InAlP2 (P-4m2) with C on 3.12% of the P sites (6.8×10²⁰ cm⁻³), ordered alloy, periodic array of neutral dopants, at the undoped r2SCAN lattice, no spin-orbit coupling
functional: LAK on r2SCAN geometries
remark: the same calculation in HSE06 missed its lab check
calculated hole-induced band gap change in the pristine host (jellium model, equal carrier density): 0.024 eV
optical effective mass m*_opt of the dopant-free host with as many holes and a uniform neutralizing background: 0.705 m0
bare plasma energy of the undoped host with the same number of holes in jellium: 1.15 eV